Pt2Au2ZrO5 in C2/m
functional: r²SCAN
density: 10.98 g/cm³
energy above competing phases: 385 meV/atom
cohesive energy: 4.84 eV/atom

FeZrF7 in Cmme
functional: r²SCAN+U+rVV10
density: 4.26 g/cm³
energy above competing phases: 31 meV/atom

W3N5 in Cm
functional: r²SCAN
density: 12.52 g/cm³
energy above competing phases: 38 meV/atom
lab value: W0.6N (alloy, δ_H^IV, P63): density = 10.63 g/cm³ (film, X-ray density from approximate composition)

BaMo2O6 in P-1
functional: r²SCAN
density: 5.27 g/cm³
energy above competing phases: 69 meV/atom
cohesive energy: 5.85 eV/atom
states at Fermi level: 0.06 per eV per atom

LaYMn2As2Te2 in Pmm2
functional: r²SCAN+rVV10
density: 5.88 g/cm³
energy above competing phases: 43 meV/atom
cohesive energy: 4.53 eV/atom

CeScCdH7 in C2/m
functional: r²SCAN+rVV10
density: 5.10 g/cm³
energy above competing phases: 93 meV/atom
cohesive energy: 3.04 eV/atom
states at Fermi level: 0.05 per eV per atom

Mg3Cd2O5 in P2/m
functional: r²SCAN
density: 5.65 g/cm³
energy above competing phases: 81 meV/atom
cohesive energy: 4.35 eV/atom
states at Fermi level: 0.01 per eV per atom

BaCaPtAs2 in Pnma
functional: r²SCAN
density: 6.81 g/cm³
energy above competing phases: 2 meV/atom
cohesive energy: 4.32 eV/atom

BaInNb2N5 in P212121
functional: r²SCAN
density: 5.34 g/cm³
energy above competing phases: 45 meV/atom
cohesive energy: 5.49 eV/atom

ScNbOSe3 in P-1
functional: r²SCAN+rVV10
density: 5.28 g/cm³
energy above competing phases: 113 meV/atom
cohesive energy: 5.43 eV/atom
states at Fermi level: 0.13 per eV per atom

Mo2CoAs3 in C2/m
functional: r²SCAN+rVV10
density: 8.26 g/cm³
energy above competing phases: 141 meV/atom
cohesive energy: 4.52 eV/atom
states at Fermi level: 0.49 per eV per atom

Cu5MnO4 in Immm
functional: r²SCAN+U
density: 4.45 g/cm³
energy above competing phases: 156 meV/atom

ZrTi2Nb2N5 in R-3m
functional: r²SCAN
density: 7.03 g/cm³
energy above competing phases: 59 meV/atom
cohesive energy: 6.83 eV/atom
states at Fermi level: 0.38 per eV per atom

Ti2Zn3Si in Pbam
functional: r²SCAN
density: 6.12 g/cm³
energy above competing phases: 83 meV/atom
cohesive energy: 3.42 eV/atom
states at Fermi level: 0.47 per eV per atom

K5Ag6TbCu2F32 in P2
functional: HSE06
density: 3.74 g/cm³
energy above competing phases: 22 meV/atom

Y3B2 in Cmmm
functional: r²SCAN
density: 4.49 g/cm³
energy above competing phases: 81 meV/atom
cohesive energy: 5.24 eV/atom
states at Fermi level: 0.82 per eV per atom